compound & space group & system & theory & result \\
\hline
BiAu3Mg4 & R-3m & neutral B interstitial, 32-atom simulation cell & HSE06 & density of states within about 0.4 eV of the Fermi level 0.241 states/eV per atom \\
AlNiCo2 & I-4m2 & - & HSE06 & density of states within about 0.4 eV of the Fermi level 0.359 states/eV per atom; spin polarisation near the Fermi level -24.49 %; largest spin moment on one atom 1.910 μB \\